4H-carborundum (space group P6₃mc, hexagonal), Cl_C-Hᵢ, on the hexagonal site of C, net spin 0 μB at charge 0 and 1 μB at charge -1 by HISS (remark: a lower electronic state was found; the carrier changes its orbital on the way; depends on the cell's size; such barriers missed their lab check, and real ones can be far lower) => ΔE_b for electron capture, q = 0 (classical, from potential energy curves along the configuration coordinate) 0.06 eV, E_b (Marcus), electron capture, q = 0 0.05 eV
a-Si:H with 10 at.% H (H₁₂Si₁₀₈ model), reaction Si-Si + HBr → Si-Br + H-Si of one molecule with one Si-Si bond, at one 2.43 Å bond picked for a low transition state, with the attacked Si bonded to 4 Si, and the leaving Si to 4 Si at angles of 94°, 104° and 126° to the bond by rev-vdW-DF2 on r2SCAN+rVV10 geometries (remark: not checked against measurements; a learned potential made the glass; some cells of the glass have a lower form) => initial-state energy (molecule next to the bond) referenced to the free gas and the bare glass -0.47 eV
alpha-aluminum(III) oxide, Hf_Al-N_O, charge -1, spin 1/2, about C1 symmetry, nucleus: Hf with 1 N at 2.05 Å and 5 O at 2.06 to 2.21 Å, part of the defect and with the most spin by HSE06 (remark: hardly checked against measurements for such a metal; the orbital term is left out, and may be large; the isotropic part lacks core polarization) => ¹⁷⁷Hf A-tensor eigenvalue of smallest magnitude -42.2 MHz, ¹⁷⁷Hf principal hyperfine coupling constant (middle by magnitude) -51.5 MHz, hafnium-177 hyperfine interaction tensor eigenvalue farthest from zero -105 MHz
a free-standing (111) film of 4 cation layers cut from polar orthorhombic (Pca21) HfO2, polar axis c, with 4 H2O taken up on each face and 1 × (H⁺ taken off on the positive face and H⁺ added on the negative face) per 45 Å² cell by one-shot HSE06 on r2SCAN+rVV10 orbitals and geometries (remark: not checked against measurements; some molecules are loosely bound and turn easily; sensitive to the arrangement of H; the k-mesh can miss a band edge) => electron affinity χ of the positively poled surface, referenced to the bulk conduction band minimum 0.65 eV